DFT results

According to PET-MAD-S 1.6 (machine-learned potential), InKS2 [R-3m, #166] has a ΔE_f of -1.17 eV/atom.